DFT results

We ran r2SCAN molecular dynamics on the recoil ejection of N from the surface of bare tetragonal W2N(001), of the β-Mo2N type (8.519 eV N recoil perpendicular to and away from the surface, outermost site, 5 N–W surface bonds, cell area 1.46 nm², 0 K, one run) and found that its instantaneous restoring force experienced by N at time 5.07 fs is 3.08 eV/Å, its instantaneous restoring force experienced by N at time 10.66 fs is 4.29 eV/Å, its instantaneous restoring force experienced by N at time 16.23 fs is 4.84 eV/Å, its instantaneous restoring force experienced by N at time 25.42 fs is 2.60 eV/Å, its instantaneous restoring force experienced by N at time 39.46 fs is 0.95 eV/Å and its instantaneous restoring force experienced by N at time 59.11 fs is 0.23 eV/Å.